| crystal | symmetry | system | method | calculated band gap [eV] |
|---|---|---|---|---|
| HfVAu<sub>4</sub> intermetallic | P4/mmm, tetragonal | (101) surface, thickness t = 6.4 Å | PBEsol | 0.00 |
| PtSnMoS6 | C2 | - | HSE06 | 0.35 |
| FeCuAl intermetallic | P4/nmm, tetragonal | (100) surface, thickness t = 7.3 Å | r²SCAN | 0.00 |
| MgYPt<sub>2</sub> intermetallic | P4/mmm, tetragonal | (110) surface, thickness t = 4.9 Å | HSE12+SOC | 0.00 |
| Nb<sub>4</sub>WAl intermetallic | C2/m, monoclinic | - | r²SCAN | 0.00 |
| Zr2WSi2 | P4/mbm | (100) surface, 10.0 Å film | HSE06 | 0.00 |
| Zr8Sn | - | (110) film, about 14 Å thick ({100} on the underlying cubic axes), with Sc for the outermost Zr | r²SCAN | 0.00 |
| yttrium gold oxide YAuO<sub>2</sub> | R-3m, rhombohedral | (10-10) surface, thickness t = 10.2 Å | SG4 | 0.00 |